Computed values

MACE-MPA-0 (machine-learned potential) run on GaAl2N3 (space group P3m1), Hg_Al (site 3 of 4), 1 out of 16 finished: ΔE_sub = 6.72 eV
DFT-PBE run on TiTaCAl (space group R3m), (11-20) face, slab thickness = 6.1 Å finished: work function φ = 3.54 eV
PBE+D3 run on AlNO4 (space group P21) finished: volume = 11.2 A^3/atom
DFT-PBE run on ordered Sn0.5Ge0.5 (space group F-43m), neutral v_Sn, 32 atoms per supercell finished: near-Fermi-level density of states (DOS, window half-width ≈ 0.4 eV) = 0.308 states/eV per atom
PBE+D3(BJ) run on ordered In0.6Al0.4P0.6As0.4 (space group Cm), neutral v_In (site 2 of 3), vs. pure elements, 30 atoms/cell (remark: doubtful: it includes the strain energy of another functional's geometry) finished: defect formation enthalpy ΔHf = 2.47 eV
DFT-PBEsol run on Ga3PAsSb (space group Imm2), neutral P-on-Sb antisite, 30-atom cell, from the pure elements finished: defect formation enthalpy ΔHf = -0.69 eV
DFT-r2SCAN run on rutile GeO2 (space group P42/mnm), neutral v_Ge, supercell of 48 atoms, under oxygen-rich conditions finished: defect formation enthalpy ΔHf = 7.31 eV
PBE+D3(BJ) run on CuSiO3 (space group Pmma) (remark: not the ground state) finished: maximum atom-resolved spin moment = 0.662 μB